Simulation summary

[rVV10] V3ScO4Br4 (#42): alloy formation enthalpy from the Pmmn parent compounds ScOBr and VOBr = 9.399 meV/atom, ν_VRH = 0.267